{"formula": "rhombohedral Mg2SeTe", "sg": "No. 166", "case": "external pressure of 2 GPa", "xc": "DFT-PBEsol", "remark": "without LO-TO splitting", "highest zone-center phonon [cm⁻¹]": 313}